Task: estimate the PBEsol ΔSCF on r2SCAN+rVV10 geometries result for a surface Co atom (bonded to 9 Co, and to O and C of the adsorbate; level with the adsorbate-free surface's top heavy atom; one of 2 alike) beside reacted Mo(CO)6 (split into C5MoO5 (on Co) and CO (on Co)) on pristine cobalt (0001) substrate (surface coverage 1.19 nm⁻²) (remark: its lab check passed, but had no case like this; other products may be lower; about the mean of a spin-split line).
Answer: core-level Co 2p3/2 binding-energy shift (relative to the substrate's own line) -0.16 eV